DFT results

Formula; Symmetry; Case; Functional; Remark; Defect density threshold for 10% suppression of κ_ph at room temperature [per cm³]; Defect density threshold for 50% suppression of κ_ph at room temperature [per cm³]
rock-salt MgO; -; substitutional antimony on the magnesium site (SbMg), -1 charge state, excluding phonon scattering by free carriers; HSE06 (partly with r2SCAN force constants) + T-matrix and Boltzmann transport; "the same calculation in r2SCAN missed its lab check on dopants that give free carriers; the defect's scattering is probably a little low; may not be converged in the phonon mesh"; 4.2e+18; 6.8e+19
zinc-blende InP; F4̄3m; interstitial platinum atom (Ptᵢ), neutral charge state; HSE06 (partly with r2SCAN force constants) + T-matrix and Boltzmann transport; "the same calculation in r2SCAN missed its lab check; from a small supercell, whose images affect the defect strongly; rough, as an atom is too loosely held to be harmonic"; 4.6e+17; 9.4e+18